Computed values

compound; system; theory; remark; result
bare m-HfO2(-111) surface; F atom (bonded to Hf of the surface) of reacted ClF3 (split into ClF (on O) and 2 × F (on Hf)), coverage 0.76 per nm²; HSE06 ΔSCF on r2SCAN+rVV10 geometries; "not checked against measurements; other products may be lower"; core-level F 1s binding-energy shift (relative to F bonded to Cl in gaseous ClF3, a mean over 3 such atoms) -3.40 eV
bare m-ZrO2(-111) surface; "F atom (bonded to C; one of 6 alike) of intact adsorbed octafluorocyclobutane, coverage 0.75 per nm²"; PBEsol ΔSCF on r2SCAN+rVV10 geometries; not checked against measurements; core-level F 1s binding-energy shift (relative to F bonded to C in gaseous C4F8) -0.40 eV